| formula | symmetry | system | theory | result |
|---|---|---|---|---|
| Hf2ZrS6 | P-3m1 | As substituting for S (site 2 of 3), 1 in 24 | r²SCANh | calculated widest gap near the Fermi level 0.736 eV; calculated gap between filled and empty levels 0.000 eV |
| ZrMoIr2Si2 | Pmn21, orthorhombic | - | MACE-MPA-0 (machine-learned potential) | energy of formation -0.84 eV per atom |
| Mg2Zn3O5 | I-4m2 | F substituting for O (next to 4 Mg), 10% F | GGA-PBEsol | lattice constant a 3.300 Å; lattice constant c 22.44 Å; mean distance from the doped site to its 4 nearest neighbours 2.134 Å; change in volume per atom 2.972 % |
| ordered In0.25Ga0.25Al0.5P | Pm, monoclinic | - | r²SCAN | mean distance from In to its 4 nearest neighbours 2.530 Å |